When lanthanum tin telluride (La₂SnTe) (space group No. 141) is calculated with r2SCAN meta-GGA, the D_calc is 6.16 g/cc, the energy above the lowest-energy combination of other phases is -4 meV per atom, the cohesive energy (E_coh) is 4.77 eV/atom and the density of states at the Fermi level is 0.16 per eV per atom. We ran r2SCAN meta-GGA on Th₄SbTe₃ (space group No. 123) and found that its D_calc is 10.31 g/cc, its energy above the lowest-energy combination of other phases is 24 meV per atom, its cohesive energy (E_coh) is 5.32 eV/atom and its density of states at the Fermi level is 0.53 per eV per atom. We ran r2SCAN meta-GGA on BaMgO2 (space group Pnma) and found that its atomic volume is 14.9 Å³ per atom. We ran r²SCAN+rVV10 on Li2SnTeO6 (space group Pnn2) and found that its B_0 is 114 GPa.